Simulation summary

crystal  case  method  remark  d_TS(H–Cl) of the bond formed in the reaction [Å]  d_TS(Al–O) of the bond formed in the reaction [Å]  d_TS(O–H) of the bond cleaved in the reaction [Å]  d_TS(Al–Cl) of the bond cleaved in the reaction [Å]  lower limit on the imaginary-mode wavenumber at the TS [1/cm]  zero-point energy correction to the transition-state energy relative to the separated reactants [eV]
amorphous SiO₂ with 4.1 OH/nm²  reaction O-H* + AlCl3 → O-AlCl2* + HCl, 1.45 nm² surface unit cell  r²SCAN+rVV10  one patch of a glass that a learned potential made; the slab has a lower form  1.43  1.78  1.37  2.49  102  -0.07